| Compound | Method | B-C distance in the transition state (breaking bond) [Å] | Magnitude of the transition state's imaginary frequency (rigid slab) [cm-1] | Net Bader charge on the adsorbate in the transition state [e] | Zero-point correction to the forward barrier [eV] |
|---|---|---|---|---|---|
| reaction BC* → B* + C* on Ni-terminated δ-Ni2Si(100) (axes b < a < c) | rev-vdW-DF2 | 2.10 | 213 | -1.36 | -0.06 |
| the reaction BC* → B* + C* on Ni/Si-terminated NiSi(111) | rev-vdW-DF2 | 2.19 | 171 | -2.65 | -0.06 |